crystal  symmetry  method  remark  κL along a at room temperature (BTE, r2SCAN+U) [W/mK]  r2SCAN+U phonon thermal conductivity in the b direction at room temperature from the Boltzmann transport equation [W/mK]  lattice thermal conductivity along the c axis at room temperature (BTE, r2SCAN+U) [W/mK]  r2SCAN+U Boltzmann-transport lattice thermal conductivity κl along the highest-κ direction at room temperature [W/mK]  average lattice thermal conductivity of the isotopically pure crystal at room temperature (BTE, r2SCAN+U) [W/mK]
tetragonal Mn1 O4 Sb2  P42/mbc, no. 135  r2SCAN+U  without scattering by spins  2.43  2.43  3.23  3.23  2.71